First-principles data

[LDA+U] NaLiZnSeS (Cm): energy of mixing from NaLiZnSe2 and NaLiZnS2 in the P3m1 structure = 5.986 meV/atom